AlAs in F-43m, recoiling As atom, bonded to 4 Al, 144-atom cell at 0 K, kicked along [0.32 -0.48 1], 26° from pointing at a bonded neighbour, on a line that passes 1.1 Å from the Al atom 2.2 Å ahead, one trajectory after a recoil of 18.8 eV by r2SCAN molecular dynamics => time at which the potential energy reaches its maximum 168.4 fs, displacement of the primary knock-on atom from its lattice site at maximum potential energy 4.05 Å, closest approach between any two aluminum atoms in the cell 2.40 Å, shortest Al-As interatomic distance in the supercell during the trajectory 1.83 Å, closest approach between any two arsenic atoms in the cell 2.14 Å
Sb2Te3, recoiling Sb atom, tetradymite structure, bonded to 6 Te, 140-atom cell at 0 K, at r2SCAN+rVV10's lattice, kicked along [-1 0.13 0.87 0.07], 18° from pointing at a bonded neighbour, on a line that passes 0.9 Å from the Te atom 2.8 Å ahead, one trajectory after a recoil of 32.6 eV by r2SCAN molecular dynamics => time at which the potential energy reaches its maximum 178.4 fs, displacement of the primary knock-on atom from its lattice site at maximum potential energy 3.29 Å, closest approach between any two antimony atoms in the cell 2.35 Å, shortest Sb-Te interatomic distance in the supercell during the trajectory 1.86 Å, closest approach between any two tellurium atoms in the cell 1.92 Å
cubic BN in #216, B PKA, 117 eV PKA bonded to 4 N, 184-atom supercell, 0 K, recoil along [0.27 -0.77 1], 48° from the direction to a bonded neighbor, impact parameter 0.6 Å relative to the B atom 2.5 Å ahead, single trajectory by r2SCAN molecular dynamics => time at which the potential energy reaches its maximum 34.4 fs, displacement of the primary knock-on atom from its lattice site at maximum potential energy 6.90 Å, closest approach between any two boron atoms in the cell 0.93 Å, shortest B-N interatomic distance in the supercell during the trajectory 0.87 Å, closest approach between any two nitrogen atoms in the cell 1.57 Å